Within DFT-r2SCAN, a Ga atom (with a share of the trapped electrons; neighbours O at 1.89, 1.90, 1.95 and 2.19 Å; nearest metal Zn at 2.60 Å; 3.64 Å from the defect) at an O vacancy holding one H (charge -1; as H on metal; the missing O was bonded to 2 In and 2 Zn; nearest metals Zn at 1.8 Å, In at 2.1 Å, Zn at 2.1 Å, In at 2.4 Å and Ga at 3.3 Å) in amorphous InGaZnO4 (cooled at 270 K/ps) (remark: such values missed their lab check; a learned potential made the glass; it may ionize in a larger cell; metals trap two of the electrons, and in HSE06 such forms are almost never as stable as charge +1) is found to have a ⁷¹Ga quadrupolar coupling constant C_Q of 17.4 MHz and an asymmetry parameter η of the electric field gradient tensor of 0.55.